DFT results

the (310) MgZr4Pt4Au2Pb4Sn surface [I-4] was studied in r²SCAN+rVV10, where its surface energy per unit area equals 1.41 J/m2.
Within r²SCAN+rVV10, the (10-13) Mg2ZrN2 surface [P-3m1] is found to have a surface energy per unit area of 1.27 J/m2.
Within r2SCAN, the (001) Ta5W17SiSb surface [I4mm] is found to have a surface energy per unit area of 0.41 J/m2.
the (100) NdCuO3 surface [Pbcm] was studied in r2SCAN, where its surface energy per unit area equals 1.01 J/m2.
The (30-1) surface of Pd5Pb3 [P2/c] was studied in r2SCAN, where its surface energy per unit area equals 0.82 J/m2.
Within r²SCAN+rVV10, the (331) surface of PbF2 [Fm-3m] is found to have a surface energy per unit area of 0.39 J/m2.
The (001) surface of TiW2Au [P4/nmm] was studied in r2SCAN, where its surface energy per unit area equals 1.59 J/m2.
Within r2SCAN, the (10-1) Hf12O23 surface [Cm] is found to have a surface energy per unit area of 1.07 J/m2.
the (111) TlPO2F2 surface [Cmcm] was studied in r²SCAN+rVV10 (remark: perhaps lowered by a distortion), where its surface energy per unit area equals 0.28 J/m2.
the (112) La2NiHfO6 surface [P21/c] was studied in r²SCAN+U, where its surface energy per unit area equals 1.27 J/m2.
Within r2SCAN, the (121) surface of BeGa2O4 [Pnma] is found to have a surface energy per unit area of 1.54 J/m2.
the (112) Sc2ZrWReOs3 surface [Pmm2] was studied in r2SCAN, where its surface energy per unit area equals 2.70 J/m2.